[r2SCAN+U] strontium iron oxide Sr2Fe2O5 (Fmmm): largest atomic moment = 3.87 μB, magnetisation = 0.00 T, lead of parallel spins over the best other order = -185 meV per magnetic atom [experiment: Sr2Fe2O5 (Pnma): ordered moment 4.5 μB (for Fe, 77 K)]
[r2SCAN+rVV10] CoH6C4O6 (P21/c): largest atomic moment = 2.56 μB, magnetisation = 0.00 T, lead of parallel spins over the best other order = -11 meV per magnetic atom
[r2SCAN+U+rVV10] Ni(NO3)2·2H2O (P21/c) (remark: the magnetic order is undecided): largest atomic moment = 1.72 μB, magnetisation = 0.172 T, lead of parallel spins over the best other order = 0.0 meV per magnetic atom
[r²SCAN] tantalum manganese silicide Ta2Mn3Si (P63/mmc): largest atomic moment = 2.00 μB, magnetisation = 0.00 T, size of the spin polarisation at Fermi level = 0.00 %, lead of parallel spins over the best other order = -19 meV per magnetic atom